First-principles data

Crystal  Space group  System  Method  Remark  Result
BaSrCaFeO6  F-43m  -  r2SCAN+rVV10  doubtful: it includes the strain energy of another functional's geometry  energy of formation -2.5 eV per atom
trigonal ZrTiSnS6  P3m1  -2% uniaxial strain along [11-20]  TPSSh  -  calculated band gap 1.0 eV
tetragonal Ti3NbNi2  P4/mmm  -  PBEsol  -  density 6.846 g/cm³; mean distance to the nearest neighbour 2.624 Å; lattice constant a 3.084 Å; lattice constant c 9.024 Å; mean distance from the Ni site to its 14 nearest neighbours 2.792 Å
M'-LuTaO4  P2/c  -  r2SCAN  -  mean distance from the Lu site to its 6 nearest neighbours 2.278 Å